Simulation summary

double perovskite Ca2AlTaO6 (ion: Mn2+, site: Ca) was studied in r2SCAN+U, scaled to measurement, where its photoluminescence (PL) emission energy of divalent manganese from r2SCAN with a Hubbard U correction equals 2.026 eV.

double perovskite Sr2CaTeO6 was studied in r2SCAN+U, scaled to measurement, where its photoluminescence (PL) emission energy of divalent manganese from r2SCAN with a Hubbard U correction equals 2.24 eV.

Within r2SCAN+U, scaled to measurement, LiCd2GaS4 (space group Pmn21) is found to have a photoluminescence (PL) emission energy of divalent manganese from r2SCAN with a Hubbard U correction of 2.31 eV.

MgSO4 (space group Cmcm) was studied in r2SCAN+U, scaled to measurement, where its photoluminescence (PL) emission energy of divalent manganese from r2SCAN with a Hubbard U correction equals 1.96 eV.

Within r2SCAN+U, scaled to measurement, MgZnS2 (space group P-4m2) is found to have a photoluminescence (PL) emission energy of divalent manganese from r2SCAN with a Hubbard U correction of 2.29 eV.

Within r2SCAN+U, scaled to measurement, SrCaMg(BO3)2 (space group Cm) is found to have a photoluminescence (PL) emission energy of divalent manganese from r2SCAN with a Hubbard U correction of 1.88 eV.

AgMg2F5 (space group Cmcm) was studied in r2SCAN+U, scaled to measurement, where its photoluminescence (PL) emission energy of divalent manganese from r2SCAN with a Hubbard U correction equals 2.13 eV.

Within r2SCAN+U, scaled to measurement, Mg3BN3 (space group P63/mmc) is found to have a photoluminescence (PL) emission energy of divalent manganese from r2SCAN with a Hubbard U correction of 2.26 eV.

Na2Cd3Cl8 (space group R-3m) was studied in r2SCAN+U, scaled to measurement, where its photoluminescence (PL) emission energy of divalent manganese from r2SCAN with a Hubbard U correction equals 1.89 eV.

Within r2SCAN+U, scaled to measurement, MgCdBr4 (space group R-3m) (ion: Mn2+, site: Mg) is found to have a photoluminescence (PL) emission energy of divalent manganese from r2SCAN with a Hubbard U correction of 1.977 eV.

Within r2SCAN+U, scaled to measurement, CaCTeO5 (space group Pbca) is found to have a photoluminescence (PL) emission energy of divalent manganese from r2SCAN with a Hubbard U correction of 2.24 eV.

Within r2SCAN+U, scaled to measurement, Ca4Al6O13 (space group I-43m) (ion: Mn2+, site: Al) is found to have a photoluminescence (PL) emission energy of divalent manganese from r2SCAN with a Hubbard U correction of 2.318 eV.

Within r2SCAN+U, scaled to measurement, Ca4Ti3SnSi4O20 (space group P-1) is found to have a photoluminescence (PL) emission energy of divalent manganese from r2SCAN with a Hubbard U correction of 1.92 eV.

Within r2SCAN+U, scaled to measurement, MgZn4Se5 (space group I-4) is found to have a photoluminescence (PL) emission energy of divalent manganese from r2SCAN with a Hubbard U correction of 2.27 eV.

orthorhombic CsCaI3 (space group Pnma) was studied in r2SCAN+U, scaled to measurement, where its photoluminescence (PL) emission energy of divalent manganese from r2SCAN with a Hubbard U correction equals 1.96 eV.

layered perovskite K2MgF4 was studied in r2SCAN+U, scaled to measurement, where its photoluminescence (PL) emission energy of divalent manganese from r2SCAN with a Hubbard U correction equals 1.94 eV.